a Ge dangling bond (backed by two Ge and one Si) with B in place of the Ge near the interface of SiO2 on relaxed Si0.25Ge0.75(001) (0.5 Å deep in Si0.25Ge0.75, measured from interface 2) was studied in HISS (remark: one site in one model; the same calculation in HSE06 missed its lab check), where its thermodynamic charge transition level ε(0/-1) referenced to the Si0.25Ge0.75 valence band maximum equals 0.73 eV.